DFT results

Within HSE06-D3(BJ) on r²SCAN+rVV10 geometries, one Ar atom on free-standing monolayer 1H-MoS2 with a vacancy of one Mo and three of its S neighbours (cut from the upper face) (remark: r2SCAN+rVV10 missed its lab check on the few such cases measured; the defect has reconstructed, with an atom moved to another site) is found to have an upper-side physisorption energy E_ads, negative for binding of -0.159 eV, an E_ads at the in-pore minimum (free-gas reference, negative if exothermic) of -0.195 eV and an adsorption energy (in its physisorption well on the way out below, negative if bound) of -0.201 eV.

Within rev-vdW-DF2 on r²SCAN+rVV10 geometries, one H₂ molecule + free-standing holey graphene (ten-atom vacancy of two fused rings, 8 rim atoms each decorated with a single H) (remark: r2SCAN+rVV10 missed its lab check on the few such cases measured) is found to have a physisorption binding energy E_b (negative for a bound state) of -0.061 eV.

atomic C on the stepped Rh(211) surface (1.4 C atoms/nm², most stable site) was studied in rev-vdW-DF2 (remark: this method missed its lab check on pure metals), where its chemisorption energy of C for μ_C = E(CH₄) − 2 E(H₂) (gas-phase references, negative if exothermic) equals 0.90 eV.

Within r²SCAN+rVV10 on rescaled rev-vdW-DF2 geometries, atomic phosphorus on the Si-terminated (112) face of tetragonal WSi₂ (1.2 P atoms/nm², most stable site) (remark: the same calculation in rev-vdW-DF2 missed its lab check on pure metals) is found to have an E_ad of P with μ_P = E(PH₃) − (3/2) E(H₂) (gas-phase molecules, negative if exothermic) of -1.03 eV.

Within r²SCAN+rVV10, the reaction As4(g) → As4* (adsorption of a growth species) on clean (111) surface of silicon in its 2×2 adatom reconstruction (1.54 nm² cell) (remark: not checked against measurements; includes a rearrangement of the surface) is found to have an adsorption energy E(surface + adsorbate) − E(surface) − E(free adsorbate) of -1.39 eV.

one He atom on free-standing monolayer h-BN with a divacancy was studied in HSE06-D3(BJ) on r²SCAN+rVV10 geometries (remark: r2SCAN+rVV10 missed its lab check on the few such cases measured), where its physisorption binding energy E_b (negative for a bound state) equals -0.019 eV.

Within rev-vdW-DF2, atomic F on the Sc-terminated ScSi(010) surface (axes c < a < b, 1.7 F atoms/nm², most stable site) (remark: this method missed its lab check on pure metals) is found to have an adsorption energy of F referenced to gaseous HF minus ½ H₂, negative if exothermic of -2.31 eV.

Within BEEF-vdW on rescaled rev-vdW-DF2 geometries, P adsorbed on W(100) (1.2 P atoms/nm², most stable site) (remark: the same calculation in rev-vdW-DF2 missed its lab check on pure metals) is found to have an E_ad of P with μ_P = E(PH₃) − (3/2) E(H₂) (gas-phase molecules, negative if exothermic) of -3.35 eV.